crystal & case & theory & remark & transition level above valence band of In0.5Ga0.5As (0/-1) [eV] & transition level below conduction band of In0.5Ga0.5As (0/-1) [eV] & transition level above valence band of amorphous Al2O3 (0/-1) [eV] & transition level below conduction band of amorphous Al2O3 (0/-1) [eV] \\
\hline
interstitial H near the interface of Al2O3 on cation-terminated In0.5Ga0.5As(001) & 4.4 Å into the amorphous Al2O3 from interface 1, the upper cation-terminated (001) face of In0.5Ga0.5As against Al2O3, bonded to 1 O at charge +1, bonded to 1 Al at charge -1 & hybrid DFT (HSE06) & one site in one model; one charge is only metastable; this method missed its lab check & -0.69 & 1.21 & 1.48 & 3.96 \\